DFT results

| formula | symmetry | functional | result | experimental value |
|---|---|---|---|---|
| cubic SrTiO3 | Pm-3m | DFT (PBE) | lattice constant a 3.942 Å; density 4.972 g/cm³; mean distance to the nearest neighbour 2.135 Å; shortest distance from Ti to another atom 1.971 Å | a = 3.905 Å, density 5118 kg/m³ (single crystal) |
| HfMoN2 | Imm2 | DFT (PBE) | volume 11 Å³ per atom | - |